Calculated properties

Calculations on the reaction SiH3(NSi2H6) → SiH2(NSi2H6)* + H* at a full inhibitor layer of aniline (bound by aniline → C6H6N* + ½ H2; 5.4 per nm²), less one molecule per cell, on pristine Cu(111) (1.48 nm² cell) with r2SCAN+rVV10 (remark: an unconfirmed saddle) yield a Bader charge of the reacting Cu atom at the transition state of -0.06 e, a Bader charge of the reacting Si atom at the transition state of 2.27 e and a Bader charge of the reacting H atom at the transition state of -0.32 e.